Computed values

Calculations on the (10-10) Pt5Al surface (No. 189) (16.6 Å slab) with WC yield a DOS within ~0.2 eV of EF of 1.040 states/eV per atom. Calculations on the (1 0 0) WTiSiGe3 surface (No. 5) (6.3 Å slab) with MGGAC yield a DOS within ~0.2 eV of EF of 0.562 states/eV per atom.